- Tl-doped Ge (Fd-3m, 3.12 at.% substitutional Tl, 1.4×10²¹ cm⁻³), periodically repeated neutral dopants, lattice constants fixed at the undoped r2SCAN values, no SOC, L-point conduction band edge: LAK on r2SCAN geometries (remark: not checked against measurements) Fermi energy below the valence band edge for jellium doping of the pure host to the same hole density 0.484 eV
- heavily doped Si (Fd-3m) with B substituting for 1.56% of the host atoms (7.7×10²⁰ cm⁻³), neutral dopants on a regular lattice, r2SCAN cell of the dopant-free crystal, SOC off: HSE06 on r2SCAN geometries (remark: not checked against measurements) valence band maximum minus Fermi energy for the pristine crystal with an equal number of holes in the rigid-band picture 0.254 eV, Fermi-level density of states N(EF) for the same number of holes in rigid host bands 4.7e+21 per eV per cm³
- 4H-SiC:B (P63mc, 0.781% of Si sites, [B] = 3.8×10²⁰ cm⁻³), charge-neutral periodic doping, hexagonal site bonded to 4 carbon atoms, cell fixed to the undoped r2SCAN lattice, dopant site symmetry 3m, no spin-orbit interaction: DFT-r2SCAN (remark: not checked against measurements; another form is close in energy, and other methods may prefer it) valence band maximum minus Fermi energy for the pristine crystal with an equal number of holes in the rigid-band picture 0.085 eV, Fermi-level density of states N(EF) for the same number of holes in rigid host bands 6.7e+21 per eV per cm³
- Si3Ge (P-4m2) with B on 2.08% of the Si sites (7.5×10²⁰ cm⁻³), ordered alloy, periodic array of neutral dopants, site beside 4 Si, at the undoped r2SCAN lattice, site symmetry -42m, no spin-orbit coupling: HSE06 on r2SCAN geometries (remark: not checked against measurements; another form is close in energy, and other methods may prefer it) Fermi energy below the valence band edge for jellium doping of the pure host to the same hole density 0.295 eV
- InP:Be (F-43m, N_Be = 7.3×10²⁰ cm⁻³, 3.7% of In sites), periodic dopant array, charge state q = 0, cell fixed to the undoped r2SCAN+rVV10 lattice, no SOC: DFT-r2SCAN (remark: not checked against measurements) height of the valence-band maximum (VBM) above the Fermi energy 0.186 eV, energy difference between the conduction band edge and the Fermi level (Ec − EF) 1.282 eV
- GaAs (F-43m) with Be on 6.25% of the Ga sites (1.4×10²¹ cm⁻³), periodic array of neutral dopants, at the undoped r2SCAN lattice, no spin-orbit coupling: DFT-r2SCAN (remark: not checked against measurements) Fermi energy below the valence band edge for jellium doping of the pure host to the same hole density 0.346 eV
- 2H-WSe2 (P63/mmc) with Nb on 3.12% of the W sites (5.0×10²⁰ cm⁻³), bulk layered crystal, periodic array of neutral dopants, at the undoped r2SCAN+rVV10 lattice, no spin-orbit coupling: TASK on r2SCAN+rVV10 geometries (remark: not checked against measurements; the sampled k-points may miss some valleys) Fermi energy below the valence band edge for jellium doping of the pure host to the same hole density 0.265 eV
- InP:Mg (F-43m, N_Mg = 7.3×10²⁰ cm⁻³, 3.7% of In sites), periodic dopant array, charge state q = 0, cell fixed to the undoped r2SCAN+rVV10 lattice, no SOC: DFT-r2SCAN (remark: not checked against measurements) valence band maximum minus Fermi energy for the pristine crystal with an equal number of holes in the rigid-band picture 0.196 eV, Fermi-level density of states N(EF) for the same number of holes in rigid host bands 5.7e+21 per eV per cm³
- Tl-doped Si (Fd-3m, 3.12 at.% substitutional Tl, 1.5×10²¹ cm⁻³), neutral dopants on a regular lattice, r2SCAN cell of the dopant-free crystal, SOC off: DFT-r2SCAN (remark: not checked against measurements) height of the valence-band maximum (VBM) above the Fermi energy 0.343 eV, energy difference between the conduction band edge and the Fermi level (Ec − EF) 0.870 eV
- heavily B-doped 4H-SiC (P6_3mc) with 2.08% substitution on the Si sublattice (1.0×10²¹ cm⁻³), charge-neutral periodic doping, hexagonal site bonded to 4 carbon atoms, cell fixed to the undoped r2SCAN lattice, dopant site symmetry 3m, no spin-orbit interaction: DFT-r2SCAN (remark: not checked against measurements; another form is close in energy, and other methods may prefer it) Fermi energy below the valence band edge for jellium doping of the pure host to the same hole density 0.162 eV
- heavily boron-doped 3C-SiC (F-43m, doping concentration 1.5×10²¹ cm⁻³, 3.12% Si-site substitution), neutral dopants on a regular lattice, r2SCAN cell of the dopant-free crystal, SOC off: LAK on r2SCAN geometries (remark: not checked against measurements) height of the valence-band maximum (VBM) above the Fermi energy 0.161 eV, energy difference between the conduction band edge and the Fermi level (Ec − EF) 2.275 eV
- heavily doped Ge (Fd-3m) with Al substituting for 0.463% of the host atoms (2.0×10²⁰ cm⁻³), periodically repeated neutral dopants, lattice constants fixed at the undoped r2SCAN values, no SOC, L-point conduction band edge: DFT-r2SCAN (remark: not checked against measurements) height of the valence-band maximum (VBM) above the Fermi energy 0.151 eV, energy difference between the conduction band edge and the Fermi level (Ec − EF) 0.595 eV
- Al-doped Si3Ge (P-4m2, 1.04% of Si sites substituted, 3.8×10²⁰ cm⁻³), ordered alloy, periodic array of neutral dopants, site beside 2 Si and 2 Ge, at the undoped r2SCAN lattice, site symmetry mm2, no spin-orbit coupling: LAK on r2SCAN geometries (remark: not checked against measurements; another form is close in energy, and other methods may prefer it) Fermi energy below the valence band edge for jellium doping of the pure host to the same hole density 0.182 eV
- heavily doped Ge (Fd-3m) with In substituting for 1.85% of the host atoms (8.1×10²⁰ cm⁻³), periodically repeated neutral dopants, lattice constants fixed at the undoped r2SCAN values, no SOC, L-point conduction band edge: LAK on r2SCAN geometries (remark: not checked against measurements) Fermi energy below the valence band edge for jellium doping of the pure host to the same hole density 0.357 eV
- InAs (F-43m) with Mg on 6.25% of the In sites (1.1×10²¹ cm⁻³), periodic array of neutral dopants, at the undoped r2SCAN+rVV10 lattice, no spin-orbit coupling: LAK on r2SCAN geometries (remark: not checked against measurements) height of the valence-band maximum (VBM) above the Fermi energy 0.255 eV, energy difference between the conduction band edge and the Fermi level (Ec − EF) 0.982 eV
- GaAs:Ge (F-43m, N_Ge = 6.9×10²⁰ cm⁻³, 3.12% of As sites), neutral dopants on a regular lattice, r2SCAN cell of the dopant-free crystal, SOC off: TASK on r2SCAN geometries (remark: not checked against measurements) height of the valence-band maximum (VBM) above the Fermi energy 0.223 eV, energy difference between the conduction band edge and the Fermi level (Ec − EF) 1.706 eV
- heavily doped Si (Fd-3m) with In substituting for 0.463% of the host atoms (2.3×10²⁰ cm⁻³), neutral dopants on a regular lattice, r2SCAN cell of the dopant-free crystal, SOC off: LAK on r2SCAN geometries (remark: not checked against measurements) height of the valence-band maximum (VBM) above the Fermi energy 0.094 eV, energy difference between the conduction band edge and the Fermi level (Ec − EF) 1.147 eV
- SiGe (F-43m) with In on 0.926% of the Si sites (2.2×10²⁰ cm⁻³), ordered alloy, periodic array of neutral dopants, at the undoped r2SCAN lattice, no spin-orbit coupling: LAK on r2SCAN geometries (remark: not checked against measurements) valence band maximum minus Fermi energy for the pristine crystal with an equal number of holes in the rigid-band picture 0.134 eV, Fermi-level density of states N(EF) for the same number of holes in rigid host bands 2.5e+21 per eV per cm³
- In-doped Ge (Fd-3m, 3.12 at.% substitutional In, 1.4×10²¹ cm⁻³), periodically repeated neutral dopants, lattice constants fixed at the undoped r2SCAN values, no SOC, L-point conduction band edge: LAK on r2SCAN geometries (remark: not checked against measurements) Fermi energy below the valence band edge for jellium doping of the pure host to the same hole density 0.484 eV
- F-43m SiGe with [In_Si] = 1.5×10²¹ cm⁻³ (6.25% of Si sites), periodically doped ordered alloy, neutral impurities, r2SCAN cell parameters from before doping, excluding SOC: DFT-r2SCAN (remark: not checked against measurements) valence band maximum minus Fermi energy for the pristine crystal with an equal number of holes in the rigid-band picture 0.451 eV, Fermi-level density of states N(EF) for the same number of holes in rigid host bands 5.5e+21 per eV per cm³
- 2H-MoS2 (P63/mmc) with Ta on 12.5% of the Mo sites (2.3×10²¹ cm⁻³), bulk layered crystal, periodic array of neutral dopants, at the undoped r2SCAN+rVV10 lattice, no spin-orbit coupling: LAK on r2SCAN+rVV10 geometries (remark: not checked against measurements) valence band maximum minus Fermi energy for the pristine crystal with an equal number of holes in the rigid-band picture 0.719 eV, Fermi-level density of states N(EF) for the same number of holes in rigid host bands 8e+21 per eV per cm³
- F-43m InP with [Be_In] = 1.2×10²¹ cm⁻³ (6.25% of In sites), periodic dopant array, charge state q = 0, cell fixed to the undoped r2SCAN+rVV10 lattice, no SOC: DFT-r2SCAN (remark: not checked against measurements) valence band maximum minus Fermi energy for the pristine crystal with an equal number of holes in the rigid-band picture 0.273 eV, Fermi-level density of states N(EF) for the same number of holes in rigid host bands 7.1e+21 per eV per cm³
- 2H-MoSe2 (P63/mmc) with Ta on 3.12% of the Mo sites (5.0×10²⁰ cm⁻³), bulk layered crystal, periodic array of neutral dopants, at the undoped r2SCAN+rVV10 lattice, no spin-orbit coupling: r2SCAN on r2SCAN+rVV10 geometries (remark: not checked against measurements; the sampled k-points may miss some valleys) height of the valence-band maximum (VBM) above the Fermi energy 0.209 eV, energy difference between the conduction band edge and the Fermi level (Ec − EF) 1.182 eV
- F-43m GaAs with [Mg_Ga] = 1.4×10²¹ cm⁻³ (6.25% of Ga sites), neutral dopants on a regular lattice, r2SCAN cell of the dopant-free crystal, SOC off: LAK on r2SCAN geometries (remark: not checked against measurements) valence band maximum minus Fermi energy for the pristine crystal with an equal number of holes in the rigid-band picture 0.342 eV, Fermi-level density of states N(EF) for the same number of holes in rigid host bands 6.5e+21 per eV per cm³